- Fe2BeGe2 (Pnma): DFT-r2SCAN calculated VBM–CBM gap 0.00 eV
- Cs2BaW2O8 (R-3m): DFT-r2SCAN total magnetic moment per atom 0.00 Bohr magnetons per atom
- SrLaCr2As4 (P2_1/m): DFT-PBE calculated VBM–CBM gap 0.00 eV
- Ba(N3)Cl (P2_1/m): G0W0 with the Bethe-Salpeter equation (from r²SCAN) lowest G₀W₀-BSE excitation energy at Q = 0 4.72 eV, calculated electron–hole binding energy counted in the optical gap E_opt 2.46 eV
- NaLiAl2S4 (Pc): DFT-r2SCAN ΔE_f -1.43 eV per atom
- MnAlSb2O6 (P-1): r²SCAN+rVV10 calculated density 4.88 g/cc, cohesive energy per atom 5.06 eV per atom
- Cr3Sb2AsO12 (Cmmm): r²SCAN+U total magnetic moment per atom 0.00 Bohr magnetons per atom
- AgMn(SeO3)2 (P2_1/c): DFT-r2SCAN V/N 13.1 A^3/atom